At the r²SCAN+rVV10 level, CaRe2Si2 (I4/mmm) shows a density of 9.09 g/cm^3, a crystal binding energy relative to isolated atoms of 5.89 eV per atom and an electronic density of states at the Fermi level N(EF) of 0.56 per eV per atom.
Experimentally, BeBr2 (orthorhombic, Ibam) has a density of 3.465 g/cm³ (298 K). At the rev-vdW-DF2 level, BeBr2 (P42/nmc) shows a density of 3.93 g/cm^3.
At the DFT-r2SCAN level, Sc3BCF (P-3m1) shows a net spin moment of 0.00 μ_B/atom.
At the DFT-r2SCAN level, MgB2C2 (Pbcn) shows a formation energy per atom of -0.20 eV per atom.
At the DFT-HSE06 level, Cd2ScSbO6 (R-3) shows a net spin moment of 0.00 μ_B/atom.
At the DFT-r2SCAN level, NaLi2Sn2 (I4/mmm) shows a density of 4.25 g/cm^3, a formation energy ΔEcp relative to the most competing phases of 51 meV/atom, a crystal binding energy relative to isolated atoms of 2.45 eV per atom and an electronic density of states at the Fermi level N(EF) of 0.28 per eV per atom.
At the DFT-r2SCAN level, rock-salt SnSb (Fm-3m) shows a phonon-limited resistivity at 300 K along the most conductive direction (r2SCAN) of 10.55 μΩ·cm, a maximum-to-minimum directional resistivity ratio from the r²SCAN functional of 1, an electrical resistivity due to phonon scattering at 77 K, calculated with Ziman's formula and the r2SCAN functional of 2.17 μΩ·cm, a r2SCAN relative temperature coefficient of the electron-phonon resistivity, d(ln ρ)/dT, at 300 K of 0.34 % per K, a Drude momentum relaxation time at T = 300 K calculated with r²SCAN of 6.2 fs and a r2SCAN plasma frequency of 8.64 eV.
At the DFT-PBEsol level, CaGaSn (P63/mmc) shows a V/N of 24.8 A^3/atom.
According to DFT-r2SCAN, SrDyAlO4 (I4mm) has a density of 6.87 g/cm^3 and a formation energy ΔEcp relative to the most competing phases of 30 meV/atom.
At the r²SCAN+D4 level, PtHfSe2S2 (P-3m1) (temperature: 300) shows a largest principal value of the lattice thermal conductivity tensor at 300 K from r²SCAN with van der Waals interactions of 40.0 W/mK, a lattice thermal conductivity along the least conductive direction at 300 K (BTE, r2SCAN) of 0.85 W/mK, a lattice thermal conductivity anisotropy κ_max/κ_min at 300 K (dispersion-corrected r2SCAN) of 47.1, an isotopically pure average lattice thermal conductivity at 300 K (r2SCAN, BTE) of 28.19 W/mK, a mean relative phonon linewidth at 300 K (dispersion-corrected r2SCAN) of 1.3 % and a relative coherence contribution to the lattice thermal conductivity at 300 K (BTE, r2SCAN) of 0.0 %.
According to DFT-r2SCAN, KSnSb (P63mc) has a formation energy per atom of -0.44 eV per atom.
At the DFT-r2SCAN level, Lu2IrH2 (I4/mmm) shows a r2SCAN resistivity of a square wire of width 8 nm at 300 K of 26.5 μΩ·cm.
According to r²SCAN+rVV10, Rb2PtP2 (Cmcm) has a formation energy per atom of -0.63 eV per atom.
According to DFT-r2SCAN, ordered Ba0.5Ca0.5RhH3 (Fm-3m) has a ρ(300 K) of 5.6 μΩ·cm.
According to DFT-r2SCAN, Hf2N2S (P-3m1) has a V/N of 14.2 A^3/atom.
At the DFT-r2SCAN level, NaSbBr2F2 (Cmm2) shows a net spin moment of 0.00 μ_B/atom.
According to r²SCAN+rVV10, CsHS (I4/m) has a V/N of 25.2 A^3/atom.
According to DFT-r2SCAN, ScTiReC3 (P-6m2) has a density of 8.24 g/cm^3, a crystal binding energy relative to isolated atoms of 7.06 eV per atom and an electronic density of states at the Fermi level N(EF) of 0.05 per eV per atom.
According to DFT-HSE06, NaGeP (P63mc) has a calculated band gap of 1.10 eV.
According to DFT-HSE06, K3GeF7 (P4/mbm) has a calculated band gap of 7.20 eV.
According to DFT-HSE06, MgSb2O6 (P-31m) has a net spin moment of 0.00 μ_B/atom.
At the r²SCAN+rVV10 level, cubic perovskite RbSnI3 shows a net spin moment of 0.00 μ_B/atom.
According to DFT-r2SCAN, Ac3InN (Pm-3m) has a phonon-limited resistivity at 300 K along the most conductive direction (r2SCAN) of 40.46 μΩ·cm, a maximum-to-minimum directional resistivity ratio from the r²SCAN functional of 1, an electrical resistivity due to phonon scattering at 77 K, calculated with Ziman's formula and the r2SCAN functional of 7.38 μΩ·cm, a r2SCAN relative temperature coefficient of the electron-phonon resistivity, d(ln ρ)/dT, at 300 K of 0.36 % per K, a Drude momentum relaxation time at T = 300 K calculated with r²SCAN of 12.5 fs and a r2SCAN plasma frequency of 3.12 eV.
According to r²SCAN+rVV10 with independent particles and HSE06's gap, SrP (P-62m) has an ion-clamped dielectric constant within the independent-particle approximation (IPA) of 6.77, a spread of the absorption onset energy E_onset between polarisations of 0.14 eV, a photovoltaic efficiency limit for an absorber thickness of 500 nm of 12.6 % and an abs. coeff. (589 nm) of 2.55 per μm.